Crystal & Symmetry & Case & Functional & Remark & Result & measured \\
\hline
trigonal BiTeF & P3m1, No. 156 & -0.8% [11-20] uniaxial strain & LDA (VWN) & - & computed minimum direct band gap 1.217 eV & - \\
Ti6PdPt & Pm-3 & - & HISS & - & computed bandgap energy 0.00 eV & - \\
orthorhombic Tl$_2$H$_2$I$_3$Br & Fmm2, No. 42 & - & GGA-PBEsol & without LO-TO splitting & highest phonon wavenumber at q = 0 (without LO–TO splitting) 1127 cm⁻¹ & - \\
triclinic SbCl$_2$Br & P1, No. 1 & - & rVV10 & - & lowest zone-centre optic mode frequency (negative when imaginary) 48.95 cm⁻¹ & - \\
zinc blende magnesium selenide & - & ε$_{biax}$ = +3% in the (110) plane, all other strains zero & LDA & - & computed minimum direct band gap 2.196 eV & unstrained MgSe (zinc blende, F-43m): band gap 4.05 eV (300 K) \\
orthorhombic Hg$_2$Mg$_2$STe$_2$Se & Amm2, No. 38 & - & HSE & - & electron band mass 0.13 mₑ & - \\
tetragonal Mg$_4$GaSn & P4/mmm, No. 123 & - & LDA & - & atomic volume 23.5 Å³ per atom & - \\
tetragonal Sc$_2$ZrNbGe$_2$ & P-4m2, No. 115 & - & HSE & - & ΔE$_f$ -0.76 eV/atom & - \\